First-principles data

r2SCAN run on Ta2Rh3 [No. 43], neutral Rh vacancy defect (site 1 of 2), supercell of 30 atoms, under rhodium-rich conditions finished: formation energy = 2.4 eV
HSE06 run on AuSnSbTe3 [P21/m] (remark: doubtful: it includes the strain energy of another functional's geometry) finished: E_f = -0.1 eV/atom
MS-B86bl run on ZrS2 [Fd-3m], (001) surface, 10.3 Å film (remark: doubtful: it includes the strain energy of another functional's geometry) finished: surface energy σ = 0.4 J/m2
PBEsol run on Al4TeS5 [No. 44] finished: effective mass of electrons = 0.38 m0
r2SCAN run on La3Pt3Ni (100) [No. 44], 4.0 Å slab finished: density of states within about 0.2 eV of the Fermi energy = 0.867 states/eV per atom
PBEsol run on BaCd [Pmma] finished: bulk modulus B0 = 24 GPa
PBEsol run on ScCuIn [No. 189] finished: volume per atom = 18 Å3/atom
PET-OMAD-S (machine-learned potential) run on Hf4SiGe3 [No. 221] finished: bulk modulus B0 = 123 GPa
PBEsol run on Pd9AuSn2 [No. 123], neutral Pd vacancy defect (site 4 of 4), 24-atom supercell, referenced to the pure elements finished: formation energy = 1.1 eV
MACE-MPA-0 (machine-learned potential) run on gamma-GeSe [P63mc], Sn substituting for Ge (site 1 of 2), 1 in 16 (remark: doubtful: it includes the strain energy of another functional's geometry) finished: substitution energy = -0.1 eV
r2SCAN run on Cu2ZnSnS4 [No. 121], Cd-for-Zn substitution, 1 out of 4 finished: lattice constant a = 5.448 Å, unit cell dimension c = 10.86 Å, mean dopant-site bond length (CN = 4) = 2.519 Å, atomic volume change ΔΩ/Ω0 = 1.776 %
HSE06+D3(BJ) run on GaS [No. 12], ultrathin sheet, 1L finished: E_vac − E_VBM = 6.5 eV; vs observed: GaS (P63/mmc): ionisation energy 6.5 eV
vdW-DF-cx run on KNa2Sb (110) [No. 225], 8.2 Å slab finished: EA = 2.5 eV; vs observed: KNa2Sb (cubic, Fm-3m): electron affinity 1 eV (p-type photocathode)
MACE-MPA-0 (machine-learned potential) run on Hf5ZrC3N3 [No. 156], neutral H interstitial, 36-atom supercell, referenced to the pure elements finished: formation energy = 1.0 eV
r2SCAN+SOC run on Ag5Cu3 [No. 160] finished: density of states within about 0.2 eV of the Fermi energy = 0.268 states/eV per atom
r2SCAN run on Cs2ScAgF6 [No. 225], neutral Ag vacancy defect, cell size N_atoms = 40 finished: mean radial displacement of the defect's first coordination shell (positive outward) = 0.063 Å, largest displacement magnitude among host-lattice atoms = 0.118 Å
LDA run on HfSnS3Se [Imm2], Br substituting for S (site 1 of 3), 1 in 12 (remark: doubtful: it includes the strain energy of another functional's geometry) finished: substitution energy = -1.0 eV
PET-OMat-S (machine-learned potential) run on MgHg3ZnTe5 [No. 8], Se-for-Te substitution (site 3 of 5), 1 out of 15 finished: substitution energy = 0.0 eV
PBEsol run on CuAl2AsSe2 (100) [No. 119], 3.9 Å slab finished: calculated minimum vertical band gap = 0.899 eV
r2SCAN run on LuScCu2O2SeS [No. 44] finished: harmonic mean of the directional hole effective masses = 0.723 m0
B1WC run on CuBC4N4 [No. 215] finished: calculated largest spacing between adjacent energy levels near the Fermi level = 4.768 eV, calculated E_LUMO − E_HOMO = 4.768 eV
r2SCAN run on CaLaS2 (110) [No. 123], 17.2 Å slab finished: surface energy σ = 0.6 J/m2
MS0 run on Mg2InAl3O8 [No. 12] finished: calculated largest spacing between adjacent energy levels near the Fermi level = 4.251 eV, calculated E_LUMO − E_HOMO = 4.251 eV
SevenNet-0+D3(BJ) (machine-learned potential) run on Cd2HgO3 [No. 9] finished: E_f = -0.8 eV/atom